1. Ir₂MgS₄ (Fd3̄m, #227), temperature: 800: HSE06 hybrid DFT phonon thermal conductivity along c at 800 K from Boltzmann transport calculations with the HSE06 hybrid functional 10.66 W/(m K)